r2SCAN+rVV10 gives polar orthorhombic (Pca21) Hf0.5Zr0.5O2 with Ce on 6.25% of the cation sites ((111) film at -1% biaxial strain, one quasi-random Hf15Zr15Ce2O64 cell) an average QTAIM atomic charge of Ce of 2.41 e, an average QTAIM atomic charge of Hf of 2.73 e, an average QTAIM atomic charge of Zr of 2.69 e and an average QTAIM atomic charge of O of -1.35 e.